Computed values

Formula & System & Theory & Remark & Result \\
\hline
hydroxylated wurtzite ZnO(0001) surface with a bridging OH density of 5.6 nm⁻² & reaction O-H* + Zn(acac)2 → O-Zn(acac)* + Hacac (first ligand exchange), 1.08 nm² cell & r2SCAN+rVV10 & crowded by its periodic images; the polar slab has an unscreened field & ZPE shift of the forward reaction barrier, from the adsorbed state -0.01 eV; zero-point energy correction to the transition-state energy relative to the separated reactants 0.03 eV \\
AlN(10-10) facet whose top Al atoms each carry one OH and whose top N atoms each carry one H & etch step *Al + *NH + HCl(g) + H2O(g) → *Al-Cl + *NH-H + H2O(g) (HCl splitting its H-Cl bond over Al and NH, with H2O as the proton's relay), 0.93 nm² cell & r2SCAN+rVV10 & the saddle covers only a later part of the step; the surface is metastable, as it has a lower form & zero-point energy term ΔZPE in the reaction barrier from the adsorbed state 0.04 eV; ZPE correction to the transition-state energy relative to the separated reactants 0.19 eV \\
otherwise clean GaSb(110) & reaction AsH3(g) + Cl* → AsH2* + HCl(g) (exchange with a surface group; the molecule's H atom bonds to the surface group's Cl atom, and the rest of the molecule stays on the surface) at a surface Ga atom, a neighbouring Sb bears H, 1.58 nm² cell & r2SCAN+rVV10 & - & ZPE shift of the forward reaction barrier, from the adsorbed state -0.05 eV; zero-point energy correction to the transition-state energy relative to the separated reactants 0.01 eV; zero-point vibrational energy (ZPVE) correction to the adsorption energy of the reactant before it reacts 0.06 eV; ZPE(separated products) − ZPE(separated reactants) -0.02 eV \\
fivefold-coordinated site on GaF3(01-12) & ligand transfer F* + BCl3 → Cl* + BFCl2, which hands Cl to a top Ga atom (originally bonded to 5 F; already with 2 Cl in place of as many F), 2.01 nm² cell & r2SCAN+rVV10 & other bonds change too & difference in zero-point energy between the transition state and the adsorbed state (TS minus adsorbed) -0.03 eV; ZPVE correction to ΔE_rxn (separated products relative to separated reactants) 0.02 eV \\